{"formula": "bare Ru(0001) surface", "case": "inhibitor layer of 1-hexyne (bound by BuCCH → C6H9* + ½ H2), 1.57 nm² of surface per supercell", "xc": "RPBE//r2SCAN+rVV10", "remark": "r2SCAN+rVV10 missed its lab check on layers' densities and losses", "reaction energy per added molecule from 0 to 0.6 per nm² [eV]": -1.51, "reaction energy per added molecule from 0.6 to 1.3 per nm² [eV]": -1.29, "reaction energy per added molecule from 1.3 to 1.9 per nm² [eV]": -1.21, "reaction energy per added molecule from 1.9 to 2.5 per nm² [eV]": -1.16, "reaction energy per added molecule from 2.5 to 3.8 per nm² [eV]": -1.08, "reaction energy per added molecule from 3.8 to 4.4 per nm² [eV]": -1.44}
{"formula": "gas-phase dissociative electron attachment e⁻ + AlH2Et → AlH2⁻ + C2H5", "xc": "PBE0-D3(BJ)//ωB97X-D3(BJ)", "remark": "not checked against measurements", "thermochemical threshold at 0 K [eV]": 2.08}